With r²SCAN molecular dynamics, we obtain for the recoil ejection of S from the surface of HfO₂(1̄11) (monoclinic phase), bare surface modified by O → S exchange at 0.8 nm⁻² (kick along the outward normal to the S atom, which has 3 S-Hf bonds to the surface and is outermost, 1.31 nm² cell at 0 K, one trajectory after a recoil of 8.819 eV) a net upward shift of the sulfur atom 91.91 fs into the trajectory of 3.56 Å.